Simulation summary

Formula, Case, Method, Remark, in-plane IR intensity per cell (x + y) [km/mol]
Si(111):H with one H on every atop site, "band of the symmetric C-H stretch of CH3 bonded to Si (3 modes per cell) at the reacting site after the step Si-H* + SiMe3(NMe2) → Si-SiMe3* + HNMe2, supercell cross-section 1.2 nm²", DFT (PBEsol), "not checked against measurements; the product may have lower forms; rough, from few k-points", 11
α-cristobalite SiO₂(101) surface with 4.9 single silanol groups per nm², "band of the O-H stretch of hydrogen-bonded OH bonded to Si (the lower in wavenumber of 2 such; one mode per cell) at the reacting site after the step Hf-O-H* + SiCl4 → Hf-O-SiCl3* + HCl (earlier: HfCl4 binds at O-H and loses Cl as HCl, then H2O replaces the grafted group's Cl with OH, releasing HCl (three times)), supercell cross-section 1.6 nm²", DFT (PBEsol), "not checked against measurements; a dipole slope is far from the other methods'; the product may have lower forms; rough, from few k-points", 2300